Computed values

r2SCAN on HSE06 geometries gives the Sc_Si–C_i pair in 4H-SiC (4H polytype, charge -2, spin 1/2, on the quasi-cubic site of Si, about Cs symmetry, nucleus: Si with 4 C at 1.73 to 1.88 Å, 1.73 Å from the atom with the most spin, mean of 2 alike) a spin density integrated over the atom's Voronoi cell of 0.023 electrons. RPBE//rev-vdW-DF2 gives NO(ads) on Rh(111) (1.9 CH3C5H4/nm² preadsorbed) (1.57 nm² of surface per periodic cell) (remark: the same calculation in rev-vdW-DF2 missed its lab check on clean surfaces) an adsorption energy E_ads (negative = bound) of -1.96 eV. DFT-HSE06 gives the Ga_Zr defect in monoclinic ZrO2 (space group No. 14) (charge +1, spin 1, about C1 symmetry, nucleus: Zr with 7 O at 2.06 to 2.27 Å, 3.72 Å from the atom with the most spin) (remark: a lower, rearranged state exists; the isotropic part lacks core polarization) a ⁹¹Zr anisotropic hyperfine coupling constant b (A∥ = a + 2b) of -0.30 MHz. HSE06 on r2SCAN geometries predicts that heavily carbon-doped BP (F-43m, 2.7×10²¹ dopant atoms/cm³ on 6.25% of the phosphorus sites) (periodically repeated neutral dopants, lattice constants fixed at the undoped r2SCAN values, no SOC) (remark: not checked against measurements) has a Fermi level penetration into the valence band (rigid bands of the pure host, same hole density) of 0.554 eV and a D(E_F) for rigid bands of the pure host at matched hole density of 7.7e+21 per eV per cm³. DFT-HSE06 gives Ca on Ga's site next to In on Ga's site in wurtzite GaN (space group P63mc) (charge +1, spin 1, about Cs symmetry, nucleus: Ca with 5 N at 2.19 to 2.90 Å, part of the defect, 2.26 Å from the atom with the most spin) (remark: the isotropic part lacks core polarization) an A_iso(⁴³Ca) of -16.8 MHz and an anisotropic ⁴³Ca hyperfine constant b (A∥ = a + 2b) of 3.01 MHz. G0W0@ωB97X-D3(BJ)//ωB97X-D3(BJ) predicts that gaseous PbBr (name: lead monobromide) (remark: not checked against measurements) has a binding energy of the occupied level numbered 7 from the HOMO, degenerate sets counted once of 23.1 eV. r2SCAN on r2SCAN+rVV10 geometries predicts that a freestanding (001)-oriented Hf0.5Zr0.5O2 thin film 6 cation layers thick, cut from the ferroelectric orthorhombic Pca2_1 phase (polar axis c, Hf and Zr in alternate planes, with 1 × (O replaced by N on the positive face and H⁺ added on the negative face) per 26 Å² cell) (remark: not checked against measurements; sensitive to the arrangement of H) has a vacuum level offset ΔE_vac (positive polar face minus negative polar face) of 1.36 eV. harmonic transition-state theory on r2SCAN+rVV10//rev-vdW-DF2 predicts that the elementary step MoOCl4* → MoCl4* + O* on CO-covered Mo(110) with 5.3 preadsorbed CO per nm² (1.12 nm² of surface per periodic cell) (remark: the same calculation in rev-vdW-DF2 missed its lab check on clean surfaces' barriers; the saddle has no imaginary mode on a rigid slab; the layer rearranges into a higher form than its reference, and a lower one may exist; any barrier to entering the layer is left out; may be too fast, as any rise to the separated fragments isn't counted; further bonds break past the saddle) has a common logarithm of the reaction probability per surface collision from the gas phase at 300 °C, layer blocking not included of 0.0. HISS gives a Si dangling bond (backed by two Si and one O) with added SH near the interface of SiO2 on Si0.75Ge0.25(001) strained to Si (0.8 Å into the Si0.75Ge0.25 from interface 2) (remark: one site in one model; shallow levels aren't counted; a lower structure may be missing) a stable charge state q for E_F anywhere in the Si0.75Ge0.25 band gap of 0.00 e. DFT-HSE06 predicts that the Ga_Si–Ni_i pair in diamond cubic Si (spin-polarized, total moment 1 μB at charge state 0 and 0 μB at charge state -1) (remark: such values missed their lab check) has a reorganisation energy λ for q = 0, starting at the q = -1 equilibrium geometry of 0.11 eV, a S (q = 0, from the q = -1 geometry) of 7.4, an effective phonon frequency ħΩ for charge state 0 in the 0/-1 configuration coordinate diagram of 15 meV, a reorganisation energy λ for q = -1, starting at the q = 0 equilibrium geometry of 0.11 eV, a S (q = -1, from the q = 0 geometry) of 7.3 and an effective phonon frequency ħΩ for charge state -1 in the 0/-1 configuration coordinate diagram of 15 meV. HSE06-D3(BJ)//r2SCAN+rVV10 gives the ligand transfer F* + B(CH3)3 → CH3* + BF(CH3)2, which hands CH3 to a top La atom (originally bonded to 9 F) on LaF3(0001) (1.33 nm² cell) (remark: not checked against measurements) an adsorption energy of the reactant in the initial state, negative when bound of -0.76 eV, an energy change of reaction, separated reactants to products after desorption of 1.35 eV, a reaction energy to the adsorbed products, referenced to the separated reactants, excluding desorption of 0.83 eV and an E_des of the gaseous product of 0.52 eV. LAK on r2SCAN geometries predicts that an O atom (bonded to 3 In; 1.81 Å from the defect) at interstitial H (charge -1; as a hydroxyl; nearest metals In at 2.6 Å, In at 2.7 Å, In at 2.7 Å, In at 3.0 Å and In at 3.1 Å) in amorphous indium gallium zinc oxide with an atomic ratio of In:Ga:Zn = 4:1:1 (remark: such values missed their lab check; a learned potential made the glass; it may ionize in a larger cell; metals trap two of the electrons, and in HSE06 such forms are almost never as stable as charge +1) has a C_Q(¹⁷O) of 3.33 MHz. r2SCAN+rVV10 gives the reaction Ge-Ge + H2O → Ge-OH + H-Ge of one molecule with one Ge-Ge bond in amorphous GeSe (at one 2.65 Å bond picked for a low transition state, with the attacked Ge bonded to 2 Se and 2 Ge, and the leaving Ge to 2 Se and 2 Ge at angles of 99°, 108° and 140° to the bond, with the molecule beside it, before it reacts) (remark: a learned potential made the glass) a distance d between the Ge at the site of attack and the leaving Ge of 2.72 angstrom, a d(Ge–O) between the attacked atom and the O from the molecule of 3.64 angstrom, a distance between the O of the molecule and the transferred H of 0.98 angstrom and a Ge(leaving)–H(transferred) distance of 2.35 angstrom. r2SCAN+rVV10 predicts that the band of the bend of OH bonded to Si (mixed with the Si-O stretch of OH bonded to Si; motion of the slab's own bonds; one mode per cell) at the reacting site before the step O-H* + Hf(NEt2)4 → O-Hf(NEt2)3* + HNEt2 on hydroxylated α-cristobalite SiO2(101) (single silanols, 4.9 OH/nm²) (cell covering 1.6 square nanometres) (remark: not checked against measurements) has a per-cell infrared absorption intensity for light polarized normal to the surface of 2.2 km/mol. HISS gives the N_O defect in θ-Al2O3 (O site with 3 Al ligands, mean bond length 1.83 Å, net spin moment 0 μB when the charge is +3 and 1 μB when it is +2) (remark: it has rearranged away from the named sites; the same atoms are lower as another defect; a lower electronic state was found; one vibration describes it poorly; such values missed their lab check) a S (q = +3, from the q = +2 geometry) of 27, an effective phonon frequency ħΩ for charge state +3 in the +3/+2 configuration coordinate diagram of 82 meV, a S (q = +2, from the q = +3 geometry) of 93 and an effective phonon frequency ħΩ for charge state +2 in the +3/+2 configuration coordinate diagram of 60 meV. optB88-vdW//rev-vdW-DF2 predicts that the reaction Hf(HCl)Cp2(NH)Cl* → HfCp2(NH)Cl* + HCl* on Hf/N-terminated HfN(100) (remark: the same calculation in rev-vdW-DF2 missed its lab check; an adsorbate's ring lies on the surface, and has nearly left its metal; the barrier may be far too high, as the path may not begin at the reactant's lowest pose; a reactant or product has no intact minimum) has a transition-state energy relative to the adsorbed reactant of 1.76 eV. ωB97M-V/SMD//B3LYP-D4 with 12 explicit outer waters gives the displacement of H2O from [Co(C3H4N2)(H2O)5]³⁺ by C3H4N2 to form [Co(C3H4N2)2(H2O)4]³⁺ in aqueous solution (ligand, in any protonation state: imidazole) (remark: this method missed its lab check; the method's mean absolute error on like measurements is 2.5 log units; a species may have a lower form) a log K for binding at 25 °C of 2.6 and a standard Gibbs energy of reaction (Δ_rG°) at 25 °C of -15.0 kJ mol⁻¹. DFT-PBEsol predicts that the band of the bend of OH bonded to Hf and In (the lower in wavenumber of 2 such; one mode per cell) at the reacting site before the step O-H* + O-HfCl3* → (O)2HfCl2* + HCl (earlier: HfCl4 binds at O-H and loses Cl as HCl) on a-InGaZnO4 terminated by OH at an areal density of 6.9 nm⁻² (cell covering 1.2 square nanometres) (remark: not checked against measurements; one small patch, and a learned potential made the glass) has a per-cell infrared absorption intensity for light polarized normal to the surface of 41 km/mol. r2SCAN+rVV10 predicts that the band of the symmetric N-H stretch of NH2 bonded to Si (one mode per cell) at the reacting site after the step N-H* + Hf(NMe2)4 → N-Hf(NMe2)3* + HNMe2 on β-Si3N4(0001) with 6.0 NH2 and 6.0 NH per nm² (1.5 nm² cell) (remark: such values missed their lab check in r2SCAN+rVV10; the product may have lower forms) has a ν̃_harm of 3483 cm^-1, a band position with Morse anharmonic correction of 3324 cm^-1 and a vibrational wavenumber in the harmonic approximation with hydrogen exchanged for deuterium of 2519 cm^-1. DFT-r2SCAN gives a Si vacancy near the interface of Si3N4 on Si(001) (9.3 Å into the Si from interface 1, at a site bonded to 4 Si) (remark: one site in one model; a nearby site is lower; a lower state of another sort isn't counted; the defect moves or rebonds away from this site; the same calculation in HSE06 missed its lab check) a 0/-1 trap level above the silicon valence band edge of 0.35 eV. DFT-r2SCAN predicts that a Ga atom (bonded to 4 O; 3.80 Å from the defect) at an O vacancy (charge 0; the missing O was bonded to 3 Ga; nearest metals Ga at 1.3 Å, Ga at 1.4 Å, Ga at 3.0 Å, Ga at 3.2 Å and Ga at 3.5 Å) in amorphous Ga-Zn mixed oxide with a molar Ga-to-Zn ratio of 5:1 (remark: not checked against measurements; a learned potential made the glass; includes a lasting rearrangement of the glass; with the core hole its sign may differ) has a Ga 1s binding energy shift without final-state effects, relative to the Ga average in the defect-free film of -0.18 eV and a ΔE_B(Ga 1s, initial state) with respect to the same site in the defect-free cell of -0.53 eV. r2SCAN on r2SCAN+rVV10 geometries gives intact adsorbed NH3 on clean InP(110) (adsorbed at an areal density of 0.68/nm²) an E_vac(with adsorbate) − E_vac(without adsorbate) of -0.47 eV. r2SCAN+rVV10 gives a C atom (bonded to 3 H and Si; one of 3 alike) of intact adsorbed SiMe3F on Ir(111), with a quarter layer of O in fcc hollows (2×2) (coverage 0.98 per nm²) a length of the C–H bond of 1.09 angstrom, a length of the C–Si bond of 1.85 angstrom and a height h above the top non-H atom of the adsorbate-free slab of 2.8 angstrom. optB88-vdW//rev-vdW-DF2 gives SiH3* on Si-terminated tetragonal WSi2(112) precovered with 7.2 Si*/nm² (1.24 nm² of surface per periodic cell) (remark: the same calculation in rev-vdW-DF2 missed its lab check on clean surfaces; the surface itself rearranges) a formation energy referenced to gas-phase SiH4 and H2 of -0.68 eV.